Crystal; Symmetry; Case; Functional; Remark; Result; measured
CoO (cobalt monoxide); -; (001) slab, ca. 12 Å thick, outermost cobalt exchanged for magnesium; rVV10+U; -; "density of states within about 0.2 eV of the Fermi level 0.347 states/eV per atom; spin polarisation near the Fermi level -99.87 %; largest spin moment on one atom 2.764 μB"; -
FeNi2; P2/m; -; PBEsol; -; "density of states within about 0.2 eV of the Fermi level 0.904 states/eV per atom; spin polarisation near the Fermi level -65.41 %; largest spin moment on one atom 2.641 μB"; -
Pt2GeSi; P21/m; (010) surface, 5.5 Å film; PBE; -; density of states within about 0.2 eV of the Fermi level 0.467 states/eV per atom; -
ScTiN2; Pmmn, No. 59; -; AM05; -; density of states within about 0.2 eV of the Fermi level 0.301 states/eV per atom; -
ZrMoP2; P-6m2, No. 187; -; PBE; doubtful; density of states within about 0.2 eV of the Fermi level 0.190 states/eV per atom; -
CdI2-type ferrous bromide; -; -; LDA; -; "density of states within about 0.2 eV of the Fermi level 1.267 states/eV per atom; mean Fermi velocity 0.819 10⁵ m/s; spin polarisation near the Fermi level -100 %; largest spin moment on one atom 3.328 μB"; ordered moment 4.4 μB (hexagonal, for Fe, neutron diffraction)
Li2ZnGe; F-43m, No. 216; -; PBE; doubtful; density of states within about 0.2 eV of the Fermi level 0.031 states/eV per atom; -
ZrNbBSi; R3m, No. 160; -; WC; -; "density of states within about 0.2 eV of the Fermi level 0.384 states/eV per atom; mean Fermi velocity 3.786 10⁵ m/s"; -
Fe2CoPt(010); Immm, No. 71; 4.3 Å thick layer; PBE; -; "density of states within about 0.2 eV of the Fermi level 1.023 states/eV per atom; spin polarisation near the Fermi level -63.11 %; largest spin moment on one atom 2.991 μB"; -
LaNiSi(110); I4_1md, No. 109; 4.4 Å thick layer; PBE; -; density of states within about 0.2 eV of the Fermi level 0.872 states/eV per atom; -
Zr2Ir(101); I4/mcm, No. 140; 10.6 Å thick layer; LDA; -; density of states within about 0.2 eV of the Fermi level 1.111 states/eV per atom; -
Ru2Pt2NiAl5(110); P4mm, No. 99; 8.7 Å thick layer; PBEsol; -; density of states within about 0.2 eV of the Fermi level 0.479 states/eV per atom; -